Computed values

(111)-oriented rock-salt MgO/ZnO superlattice, P-3m1 phase, 2/1 cation-layer periodicity, no external stress
functional: r2SCAN+rVV10
remark: not checked against measurements
effective coordination number (ECoN) of Zn: 6
maximum displacement of zinc atoms from their ideal sites: 0.00 Å
maximum displacement of oxygen atoms from their ideal sites: 0.04 Å